According to PET-MAD-S 1.6 (machine-learned potential), the Ag-In compound AgIn₈ (space group I4/mmm, no. 139) has a bulk modulus of 45 GPa.
According to LDA, Sc₄SbTe₂S₂ (space group C2/m, no. 12) has a near-Fermi-level density of states (DOS, window half-width ≈ 0.4 eV) of 0.350 states/eV per atom.
At the revTPSS level, the La-Pd-Rh-Hg compound LaPd₂Rh₂Hg (space group Imm2, no. 44) shows a heat of formation of -0.41 eV per atom.
According to optB88-vdW, a copper-on-silver substitution (Cu_Ag) in tetragonal silver gallium sulfide (1 out of 8) (remark: doubtful: it includes the strain energy of another functional's geometry) has a substitution energy E_sub of -0.09 eV.